{"compound": "TaNi2 on GaP(001)", "method": "DFT (r2SCAN)", "energy per unit interface area [J m-2]": 0.87}
{"compound": "LaIr₅ on top of diamond(100)", "method": "DFT (r2SCAN)", "energy per unit interface area [J m-2]": 3.32}
{"compound": "MgLa on top of 4H-SiC(0001)", "method": "DFT (r2SCAN)", "energy per unit interface area [J m-2]": 0.99}
{"compound": "NiGa on N-terminated diamond(001)", "method": "DFT (r2SCAN)", "energy per unit interface area [J m-2]": 3.55}